crystal; symmetry; case; theory; calculated VBM–CBM gap [eV]
SrCaZnAs2; Cmc21; +1.6% biaxial strain in the (100) plane, other dimensions held; DD-r2SCANH; 1.5